First-principles data

Calculations on randomly distributed substitutional Si on Ti sites in TiSi2 in Cmcm, no. 63 (6.1 per 100 lattice sites, or 18% of the Ti sites) with PBEsol (remark: many defects may have changed form on relaxing) yield a root-mean-square displacement of the atoms from their lattice sites of 0.32 Å and a largest principal strain against the perfect crystal at equal volume (in any cell, uncertain by up to 2 points) of 1.3 %.
Calculations on the Mo_Ru defect 1.3 Å beneath the Al-terminated (100) surface of RuAl with BEEF-vdW on rescaled rev-vdW-DF2 geometries (remark: the same calculation in rev-vdW-DF2 missed its lab check on pure metals) yield a substitution energy (Mo taken from solid Mo, Ru returned to solid Ru) of 1.79 eV and a segregation energy (from the like site 4.3 Å deep, negative if this site is favored) of 0.68 eV.
With r2SCAN+rVV10 on rescaled PBEsol geometries, we obtain for the step running along the [011] direction on the (100) facet of Al in Fm-3m, no. 225 (unreconstructed, one layer high, from the vicinal (11 -1 1) surface with terraces 15.6 Å wide) (remark: this method missed its lab check; not converged with the slab's thickness or the k-mesh) a step formation energy per period of 155 meV and a step formation energy per length of 55.1 meV/Å.
With r2SCAN on HSE06 geometries, we obtain for the V_Ga–O_As complex in GaAs (charge 0, spin 1, about Cs symmetry, nucleus: As with 4 Ga at 2.45 to 2.48 Å, 4.13 Å from the atom with the most spin, mean of 2 alike) a quadrupole coupling eQVzz/h of ⁷⁵As of 14.4 MHz and a net spin on the atom (in its Voronoi cell) of 0.040 electrons.
Calculations on the Σ31 (651)[-111] symmetric tilt grain boundary in bcc Fe with r2SCAN (remark: r2SCAN probably overstates its magnetism; may depend on the cell's size) yield a radius of the largest interstitial hole, to the nearest nucleus of 1.77 Å.
Calculations on chlorotrimethylsilane adsorbed on clean (0001) surface of ruthenium (1.01 nm² cell) with r2SCAN+rVV10 yield a change in the cell's dipole moment on adsorption (positive if its positive end points outward) of 0.73 e Å, a change in work function on adsorption of -1.32 eV, a zero-point correction to the adsorption energy of -0.02 eV and a harmonic entropy of adsorption (250 °C, 1 bar) of -149 J/(mol K).
Calculations on an O atom (bonded to 3 Al at 1.77 to 1.87 Å; 4.3 Å from the defect's centre; 4.6 Å into the amorphous Al2O3 from the interface) at an O vacancy (charge 0; 0.4 Å into the amorphous Al2O3 from the interface) in a stack of a-Al2O3/a-InGaZnO4 stack with HSE06 ΔSCF (remark: atoms' shifts narrowly missed their lab check; one small model of the interface; includes a wider rearrangement of the stack) yield a core-level O 1s binding-energy shift (relative to the same atom without the defect) of -0.11 eV.
With HSE06 on r2SCAN+rVV10 geometries, we obtain for polar orthorhombic (Pca21) ZrO2 with B on 12.5% of the cation sites and compensating vacancies on 3.12% of the O sites (stress-free, one quasi-random Zr28B4O62 cell, uniform polarization reversal with oxygen crossing the cation planes, through Pbcm) (remark: the polar phase is strongly distorted) a theoretical band gap (at the transition state) of 5.02 eV.
With HSE06 on r2SCAN geometries, we obtain for an O atom (bonded to 2 In and 1 Ga; 3.88 Å from the defect) at interstitial H (charge -1; as a hydroxyl; nearest metals Ga at 2.3 Å, Ga at 2.5 Å, Zn at 2.8 Å, In at 2.9 Å and In at 3.0 Å) in InGaZnO4 (amorphous) (remark: such values missed their lab check; a learned potential made the glass; it may ionize in a larger cell; metals trap two of the electrons, and in HSE06 such forms are almost never as stable as charge +1; includes a lasting rearrangement of the glass) a quadrupole coupling C_Q of ¹⁷O of 5.55 MHz.
With HSE06 + Boltzmann transport with a constant mean free path, we obtain for LaRu2Ge2 in I4/mmm, no. 139 (r2SCAN structure) (remark: the same calculation in r2SCAN missed its lab check; so anisotropic that a polycrystal's value can lie far from the mean) an apparent carrier density from the size of the mean Hall coefficient at 295 K of 2.73 ×10²² cm⁻³ and a Hall mobility at 295 K per nm of mean free path of 1.25 cm²/(V s).
With r2SCAN-D4//ωB97X-D3(BJ), we obtain for the gas-phase dissociative ionization e⁻ + HfCp2F2 → HfCpF2 + Cp⁺ + 2 e⁻ (remark: not checked against measurements) a thermochemical threshold energy at 0 K of 12.01 eV.
With r2SCAN, we obtain for a Zn atom (bonded to 4 O; 3.97 Å from the defect) at an O vacancy holding two H (charge +2; as one H on metal and a hydroxyl; the missing O was bonded to 4 Zn; nearest metals Zn at 2.0 Å, Zn at 2.3 Å, Zn at 2.3 Å, Zn at 2.3 Å and Zn at 3.5 Å) in amorphous In-Ga-Zn oxide (In:Ga:Zn = 1:1:4) (remark: not checked against measurements; a learned potential made the glass; without the cell's charged background, about 0.2 eV higher per unit of positive charge; with the core hole its sign may differ) an initial-state Zn 1s binding-energy shift (relative to its element's mean in the defect-free film) of -0.07 eV and an initial-state Zn 1s binding-energy shift (relative to the same atom without the defect) of -0.19 eV.
Calculations on V_O defect in amorphous Ga-Zn oxide, Ga/Zn = 5/1 (174-atom sample no. 4) with r2SCAN (remark: a learned potential made the glass; not checked against measurements; the RPA puts such levels lower in energy) yield a transition level below conduction band (+2/0, between each charge's most stable site) of 0.43 eV.
Calculations on off-center Cl on the Mo site in Mo3Al in Pm-3n, no. 223 with PBEsol (remark: not checked against measurements) yield a formation energy relative to that of Cl's most stable site (extreme Mo-rich limit, where a native defect costs no energy) of 1.23 eV, a formation energy relative to that of Cl's most stable site (extreme Al-rich limit, where a native defect costs no energy) of 0.00 eV and a formation energy relative to that of Cl's most stable site (chemical potentials midway between their two extremes) of 0.00 eV.
Calculations on the P_Si–F_C complex in 4H-SiC (4H polytype, charge +1, spin 1/2, on the hexagonal site of Si and the quasi-cubic site of C, about C1 symmetry, nucleus: F with 2 Si at 1.77 Å, part of the defect, 2.58 Å from the atom with the most spin) with DD-PBE0 on HSE06 geometries yield an isotropic ¹⁹F hyperfine coupling a of 426 MHz, an axial ¹⁹F hyperfine coupling b (A∥ = a + 2b) of 38.9 MHz and a net spin on the atom (in its Voronoi cell) of 0.069 electrons.
With r2SCAN, we obtain for the Ta_Hf–C_O complex in HfZrO4 in Pc, no. 7 (polar orthorhombic phase, Hf and Zr in alternate (001) planes, charge -1, at a 4-fold site of O, C1 symmetry, local vibrational mode: the only one, mainly a stretch of Ta-C) (remark: its lab check passed, but had no case like this) an isotope shift of the harmonic wavenumber (¹³C in place of ¹²C at the defect's C) of -30.6 cm-1.
With r2SCAN+rVV10//rev-vdW-DF2, we obtain for SiH3OC(CH3)(CHC(CH3)(O))(ads) → SiH2OC(CH3)(CHC(CH3)(O))(ads) + H(ads) on Mo(110) (remark: the same calculation in rev-vdW-DF2 missed its lab check; a lower, chelated state may have been missed; it probably has a faster way to split) an activation barrier from the adsorbed reactant of 0.04 eV.
Calculations on an O atom (bonded to 3 In at 2.11 to 2.17 Å) in a-In-Ga-O (cation ratio In:Ga = 3:1) (defect-free, quenched sample 4) with r2SCAN (remark: such values missed their lab check; a learned potential made the glass) yield a quadrupole coupling C_Q of ¹⁷O of 3.80 MHz and a field-gradient asymmetry η of 0.74.
Calculations on the gas-phase dissociative electron attachment e⁻ + AlMe3(PH3) → AlMe2(PH3)⁻ + CH3 with r2SCAN-D4//ωB97X-D3(BJ) (remark: not checked against measurements) yield a thermochemical threshold energy at 0 K of 2.67 eV.
Calculations on the reaction Al-N + HF → Al-F + H-N of one molecule with one Al-N bond in amorphous phase of AlN (at one 1.86 Å bond picked for a low product, with the attacked Al bonded to 4 N, and the leaving N to 4 Al at angles of 94°, 101° and 139° to the bond) with r2SCAN on r2SCAN+rVV10 geometries (remark: the same calculation in r2SCAN+rVV10 missed its lab check on reaction energies; a learned potential made the glass; other bonds change too; the search is unsure in glasses with a metal; the molecule falls apart with no barrier; the attacked bond doesn't fully break) yield a reaction energy (from the free gas and the empty glass, negative if favourable) of -2.58 eV.
With r2SCAN+rVV10//rev-vdW-DF2, we obtain for the sublimation 1/2 Ga2(OSiMe3)2H4(s) → GaC3H11OSi(g) (molecular crystal, space group C2/c, 2 formula units per primitive cell, hypothetical packing copied from the Al analogue) (remark: the same calculation in rev-vdW-DF2 missed its lab check on differences between like compounds) a static sublimation energy (no vibrations) of 147.1 kJ/mol and a sublimation enthalpy at 298 K (estimated as the static energy minus 2RT) of 142.1 kJ/mol.
With r2SCAN+rVV10, we obtain for HfCp2Cl2 adsorbed on dried amorphous SiO2, with strained, exposed Si and 1.4 free OH per nm² (coverage 0.69 per nm², intact) (remark: one small patch, and a learned potential made the glass; the surface is metastable, as it has a lower form) a shortest bond from adsorbate Cl to surface Si of 2.21 Å, a shortest bond from adsorbate Hf to surface O of 2.14 Å, a largest change in Hf-Cl bond length on adsorption of 0.298 Å, a largest change in Hf-C bond length on adsorption of 0.050 Å and a largest change in C-C bond length on adsorption of -0.015 Å.
With HSE06 on r2SCAN geometries, we obtain for the Shockley partial of 90° character in GaSb in F-43m, no. 216 (Burgers vector 1/6⟨112⟩, line along ⟨110⟩, glide plane (111), core structure: glide set, with the double-period reconstruction, dipole array with cores 21 Å apart) (remark: not checked against measurements) a line energy (core, elastic and stacking fault parts, mean of the Ga and Sb cores) of 0.430 eV/Å.
Calculations on an unsupported 1.24-nm-thick nanosheet with (100) faces, made of CoSi2 in Fm-3m, no. 225 (9 atomic layers, both faces Si-terminated, with 7.1 N atoms/nm² adsorbed in an ordered layer on the top face, 300 K, current along [011]) with r2SCAN (remark: not checked against measurements) yield a ballistic conductance per width of 8.88 G₀/nm, a ballistic conductance per cross-sectional area of 0.555 ×10¹⁵ S/m², a ratio to the bulk's ballistic conductance per area of 0.694, a ratio to the bulk's conductivity (at the same constant relaxation time) of 0.613 and a ratio to the clean film's ballistic conductance (along the same crystal direction) of 0.666.